## RhPtNiGa (space group F-43m, No. 216), (110)-plane biaxial strain: +2.25%, cell clamped out of plane
PET-OMat-S (machine-learned potential) results
energy difference ΔE with respect to the unstrained lattice: 17.62 meV/atom
mean biaxial stress (tension positive): 8.627 GPa

## In2BN2Sb (space group P3m1)
MN15-L results
calculated band gap: 0.0 eV

## C10H12N2O8S2 (space group P-1, No. 2)
MGGAC results
calculated band gap: 4.2 eV

## Na4K2I5Cl (space group C2/m, No. 12), sheared by +1.2% between the [010] and [001] axes
DSH results
remark: doubtful: the differences between the cells may be largely numerical noise or rounding
calculated band gap: 5.9 eV